{"formula": "InLaO3(11-20) surface", "sg": "P6_3/mmc, no. 194", "case": "InLaO3 termination above InLaO3, from the bulk band edges", "xc": "DFT-HSE06", "EA [eV]": 2.59}
{"formula": "Al4O9Sr3(100) surface", "sg": "P-1, no. 2", "case": "O termination above Sr, from the bulk band edges", "xc": "DFT-HSE06", "EA [eV]": 0.64}
{"formula": "GaIn3N4(001) surface", "sg": "Cm, no. 8", "case": "a half-occupied layer of In termination above In and N, from the bulk band edges", "xc": "DFT-r2SCAN", "EA [eV]": 4.36}
{"formula": "Zn2MnTa2O8", "sg": "C2/c", "case": "(010) surface, ending in 2 O over Zn2MnO2 (out of Zn2MnTa2O2), 2 Ta (out of Zn2MnTa2O2) and 4 O, from the bulk band edges", "xc": "r2SCAN+U", "EA [eV]": 2.40}
{"formula": "FGaO4S(011) surface", "sg": "P-1, no. 2", "case": "O termination above S, from the bulk band edges", "xc": "DFT-r2SCAN", "EA [eV]": 5.13}
{"formula": "AlIrMgTi(100) surface", "sg": "F-43m, no. 216", "case": "a half-occupied layer of TiAl termination above MgIr, from the bulk band edges", "xc": "DFT-r2SCAN", "EA [eV]": 2.43}
{"formula": "CdTe2Zn(101) surface", "sg": "I-42d, no. 122", "case": "a half-occupied layer of Te termination above Zn, from the bulk band edges", "xc": "DFT-HSE06", "EA [eV]": 4.26}
{"formula": "RuSbTe(010) surface", "sg": "P2_1, no. 4", "case": "Sb termination above Ru, from the bulk band edges", "xc": "DFT-HSE06", "EA [eV]": 4.02}
{"formula": "Ag2BaS4Ti(010) surface", "sg": "I222, no. 23", "case": "2 S termination above BaAg2Ti, from the bulk band edges", "xc": "DFT-r2SCAN", "EA [eV]": 4.57}
{"formula": "BaS3Sn(001) surface", "sg": "Pnma, no. 62", "case": "a half-occupied layer of S termination above Sn, S, Ba, S, S, Ba, S, Sn and 2 S, from the bulk band edges", "xc": "r2SCAN+rVV10", "EA [eV]": 5.13}
{"formula": "Mg2GaPN4", "sg": "Pmn21", "case": "(110) surface, ending in Ga over N, from the bulk band edges", "xc": "DFT-HSE06", "EA [eV]": 0.97}
{"formula": "O3PdSr(111) surface", "sg": "C222_1, no. 20", "case": "O termination above SrO, from the bulk band edges", "xc": "DFT-r2SCAN", "EA [eV]": 3.94}
{"formula": "O3SrTe(001) surface", "sg": "P2_1/c, no. 14", "case": "O termination above Sr, from the bulk band edges", "xc": "DFT-r2SCAN", "EA [eV]": 1.21}
{"formula": "IrO6PtSr2(110) surface", "sg": "C2/m, no. 12", "case": "a half-occupied layer of Pt termination above O, from the bulk band edges", "xc": "DFT-r2SCAN", "EA [eV]": 4.00}
{"formula": "As4Be2SiSn(001) surface", "sg": "I-4, no. 82", "case": "a half-occupied layer of BeSn termination above 2 As, from the bulk band edges", "xc": "DFT-HSE06", "EA [eV]": 3.58}
{"formula": "Ag3CuIn4Te8(110) surface", "sg": "P-4, no. 81", "case": "AgCuIn2Te4 termination above Te, from the bulk band edges", "xc": "DFT-HSE06", "EA [eV]": 4.42}
{"formula": "Ga2MgN4Si(110) surface", "sg": "I-42m, no. 121", "case": "N termination above 2 Ga, from the bulk band edges", "xc": "DFT-r2SCAN", "EA [eV]": 3.21}
{"formula": "delafossite AgInO2(01-12) surface", "case": "O termination above AgIn, from the bulk band edges", "xc": "DFT-HSE06", "EA [eV]": 4.62}
{"formula": "orthorhombic GeS2(111) surface", "sg": "Fdd2, no. 43", "case": "S termination above S and 2 S, from the bulk band edges", "xc": "DFT-HSE06", "EA [eV]": 3.44}
{"formula": "Ba2Si5N8", "sg": "Pmn21", "case": "(001) surface, ending in Si over BaN2, from the bulk band edges", "xc": "DFT-r2SCAN", "EA [eV]": -0.34}
{"formula": "CoSe4V2(40-1) surface", "sg": "C2/m, no. 12", "case": "Co0.5Se0.5 (out of CoSe2) termination above a half-occupied layer of V, a half-occupied layer of Se, a half-occupied layer of Se, a half-occupied layer of V, Co0.5Se1.5 (out of CoSe2) and V, from the bulk band edges", "xc": "DFT-r2SCAN", "EA [eV]": 4.53}
{"formula": "Cu2SiTe3", "sg": "Cc", "case": "(11-1) surface, ending in 2 Te over CuSi, from the bulk band edges", "xc": "r2SCAN+rVV10", "EA [eV]": 4.21}
{"formula": "BaBiLaO6Sr(010) surface", "sg": "P-1, no. 2", "case": "O termination above O and O, from the bulk band edges", "xc": "DFT-r2SCAN", "EA [eV]": 3.27}
{"formula": "CuGaSSe(010) surface", "sg": "Cc, no. 9", "case": "GaSeS termination above Cu, from the bulk band edges", "xc": "DFT-r2SCAN", "EA [eV]": 4.25}